First-principles data

Formula  Case  Functional  Dipole moment [D]
gaseous SiBrCl3  -  ωB97X-D3(BJ)  0.09
gaseous Si(OH)(OEt)  name: ethoxo(hydroxo)silicon  ωB97M-V without VV10//ωB97X-D3(BJ)  1.44